Simulation summary

* B19 PdTi in Pmma, #51: SevenNet-l3i5 (machine-learned potential) ΔH<sub>f</sub> -0.57 eV atom⁻¹